Compound, Space group, Method, Bulk modulus [GPa]
tetragonal MgBeSe2, I-42d, DFT (LDA), 65
Y4S2TeSeH4, C2/m, DFT-PBEsol, 89
orthorhombic Hf2Si3C5, Imm2, DFT-PBEsol, 204
monoclinic Sn2Ge2SeS2Te, Pm, rVV10, 28
tetragonal ordered Ge0.1Si0.9, I-4, PET-OMAD-S (machine-learned potential), 86
trigonal Ga2Al4P5As, P3m1, GFN1-xTB (tight binding), 64
rhombohedral Cd4MgS4Se, R3m, PET-OMat-S (machine-learned potential), 51
rhombohedral cesium tantalate, R-3, DFT-PBEsol, 55